Calculated properties

| crystal | space group | functional | density of states within about 0.2 eV of the Fermi level [states/eV per atom] |
|---|---|---|---|
| ScPd2Si2 | I4/mmm | WC | 0.568 |
| TiAuAl | Immm | AM05 | 0.841 |